Task: estimate the PBEsol on r2SCAN geometries result for one impact of a neutral 50 eV Ar atom on H-terminated Si(111) with 7.8 H per nm² replaced by F (normal incidence, impact parameter 1.72 Å to F (1.6 Å above the top) and 1.72 Å to Si (at the top), slab at 0 K, at the instant of peak force on the projectile) (remark: not checked against measurements; one trajectory, not a mean).
Answer: potential energy relative to the slab at rest and the projectile at infinity 23.53 eV

Task: estimate the DFT (r2SCAN) result for one impact of a neutral 25 eV Ar atom on α-quartz SiO₂(0001) with 9.7 geminal silanols per nm² after substituting F for 6.3 OH per nm² (normal incidence, impact parameter 0.42 Å to a topmost F and 1.70 Å to H at 0.1 Å below the top, T = 0 K, at maximum force on the projectile) (remark: not checked against measurements; one trajectory, not a mean).
Answer: potential energy relative to the slab at rest and the projectile at infinity 9.35 eV

Task: estimate the r2SCAN+rVV10 on r2SCAN geometries result for one impact of a neutral 25 eV Cl atom on restructured amorphous Si₃N₄ with fluorine and NH (normal incidence, impact parameter 1.77 Å to H (0.7 Å above the top) and 1.30 Å to N (at the top), slab at 0 K, at the instant of peak force on the projectile) (remark: not checked against measurements; one trajectory, not a mean; a learned potential made the glass).
Answer: potential energy relative to the slab at rest and the projectile at infinity 10.20 eV

Task: estimate the r2SCAN+rVV10 on r2SCAN geometries result for one impact of a neutral 5 eV H atom on TiN(100) surface without adsorbates (incident along the normal, aimed at a point 0.1 Å from the highest Ti atom, on a line that passes 0.10 Å from Ti 0.2 Å below the top and 0.10 Å from N 2.2 Å below the top, slab at 0 K, at the moment of the greatest force on the projectile) (remark: not checked against measurements; one trajectory, not a mean; leaves out the loss to the electrons, which may be larger).
Answer: potential energy relative to the slab at rest and the projectile at infinity 4.86 eV